Simulation summary

Calculations on a Ge atom (bonded to 3 Si at 2.40 to 2.55 Å; 2.1 Å from the defect's centre; 7.7 Å into the Si0.5Ge0.5 from the other interface) at a Si vacancy (charge 0; 7.7 Å into the Si0.5Ge0.5 from the interface) in a stack of coherently strained Si₀.₅Ge₀.₅ on (001) silicon with HSE06 ΔSCF (remark: atoms' shifts narrowly missed their lab check; one small model of the interface) yield a Ge 2p core-level shift (CLS) referenced to the same atom in the defect-free cell of -0.08 eV.
With r2SCAN+rVV10, we obtain for the band of the Si-O stretch of OH bonded to Hf and Si (mixed with the C-C stretch of CH3 bonded to C; one mode per cell) at the reacting site after the step O-H* + Hf(OiPr)4 → O-Hf(OiPr)3* + iPrOH on hydroxylated α-cristobalite SiO₂(101) (single silanols, 4.9 OH/nm²) (1.6 nm² surface cell) (remark: such values missed their lab check in r2SCAN+rVV10; the product may have lower forms) a harmonic frequency ω of 868 1/cm.